crystal & symmetry & method & energy above hull [meV/atom] & cohesive energy [eV/atom] & density [g/cm³] \\
\hline
orthorhombic Ba2SrAs4 & No. 43 & r2SCAN+rVV10 & 7 & 3.85 & 5.01 \\